DFT results

Li2MgCdSb2 (space group P-4m2) by an optimally tuned hybrid (PBE-based) → tuned short-range Hartree–Fock exchange fraction 31.6 %, mean-square spread of the Wannier orbital chosen for optimal tuning 3.95 Å²
Be2PdS3 (space group P4_2/mmc) by an optimally tuned hybrid (PBE-based) → tuned short-range Hartree–Fock exchange fraction 22.7 %, mean-square spread of the Wannier orbital chosen for optimal tuning 1.06 Å²
Cs2Br3Cl3 (space group R3m) by an optimally tuned hybrid (PBE-based) → tuned short-range Hartree–Fock exchange fraction 44.1 %, mean-square spread of the Wannier orbital chosen for optimal tuning 8.04 Å²
Tl4BaV2O8 (space group I4_1/a) by an optimally tuned hybrid (PBE-based) → tuned short-range Hartree–Fock exchange fraction 17.8 %, mean-square spread of the Wannier orbital chosen for optimal tuning 3.62 Å²